DFT results

## BaSrV2S6 (P-6m2)
PBE results
ρ: 3.955 g/cm³
mean distance to the closest neighbouring atom: 2.565 Å
unit-cell parameter a: 6.652 Å
c-axis length: 5.689 Å
⟨dNN⟩ (V site, 6-fold coordination): 2.375 Å